DFT results

CuAu-I GaAlAs₂, Ag-for-Ga substitution, alloy with an ordered atomic arrangement by hybrid DFT (HSE06) (remark: less sure for a partly filled d or f shell; a charge may not be stable) -> donor level (+1/0) above Ev 0.01 eV, donor level (+1/0) below Ec 1.83 eV
Ru [P63/mmc], free-standing 0.64 nm thick (0001) film, 3 atomic layers, with 7.9 F atoms/nm² adsorbed in an ordered layer on the top face, 300 K, current along [1-100] by DFT (r2SCAN) (remark: not checked against measurements) -> width-normalized ballistic conductance at ΔEF = -0.2 eV 12.3 G₀/nm, width-normalized ballistic conductance at ΔEF = -0.1 eV 12.0 G₀/nm, width-normalized ballistic conductance at ΔEF = +0.1 eV 11.9 G₀/nm, width-normalized ballistic conductance at ΔEF = +0.2 eV 11.8 G₀/nm
W(110) (clean surface), reaction [C4H4S]* + Mo(CO)6 → [C4H4S]Mo(CO)5* + CO at a full inhibitor layer of thiophene (bound by thiophene → C4H4S*; 2.7 per nm²), 1.48 nm² supercell, gas pressure 10 Pa by transition-state theory on optB88-vdW//r2SCAN+rVV10 (remark: not checked against measurements; from a constrained structure, not a true saddle; other bonds change too; the top may be a constrained point on the way into the layer; with estimated vibrations) -> log10 of the reverse rate constant in s⁻¹ at 250 °C -9.1
amorphous Si2N2O with 1.7 NH2, 3.4 OH and 3.4 NH per nm², recoil ejection of OH from the surface, 7.624 eV center-of-mass recoil of OH along the outward normal, with its O atom 1.02 Å below the highest atom and 1 O-Si bond to the substrate, cell area 1.18 nm², T = 0 K, one trajectory by r2SCAN molecular dynamics (remark: a learned potential made the glass) -> OH height at 5.84 fs relative to its initial position 0.52 Å, OH height at 12.97 fs relative to its initial position 1.06 Å, OH height at 20.83 fs relative to its initial position 1.53 Å, OH height at 31.49 fs relative to its initial position 2.02 Å, OH height at 44.96 fs relative to its initial position 2.51 Å, OH height at 62.96 fs relative to its initial position 3.04 Å
reaction Si(CH3)(OC(CH3)(CHC(CH3)(O)))* → acac* + SiCH3* on Mo(110), acac: acetylacetonate by r2SCAN+rVV10//rev-vdW-DF2 (remark: the same calculation in rev-vdW-DF2 missed its lab check) -> forward barrier Ea,fwd, referenced to the adsorbed reactant 0.06 eV
the gas-phase protolysis NbCl5 + HCOOH → Nb(HCOO)Cl4 + HCl by r2SCAN-D4//ωB97X-D3(BJ) (remark: the same calculation in ωB97M-V missed its lab check on transition metals' reaction enthalpies) -> enthalpy change from reactants to products at 298 K -15.6 kJ/mol
gas-phase reaction AuMe3(PH3) → AuMe3 + PH3 by ωB97M-V//PBE0-D3(BJ) (remark: this method missed its lab check) -> bond strength as the dissociation enthalpy at T = 298 K 115.5 kJ/mol, reaction free energy at 298 K and 1 bar 71 kJ/mol, reaction free energy at 500 K and 1 bar 40 kJ/mol, reaction free energy at 700 K and 1 bar 10 kJ/mol
the fcc Rh(111) / 7.1 N atoms per nm² / fcc Rh(111) junction, listed from the bottom up, close-packed rows parallel, the two leads twinned by r2SCAN + Landauer transport (remark: this method missed its lab check on sharp joins of pure metals; an idealized interface; it has moments that may be an artifact) -> RA 0.581 fΩ m², average reflection probability R 55.8 %, Landauer–Büttiker conductance per unit area 0.9601 ×10¹⁵ S/m²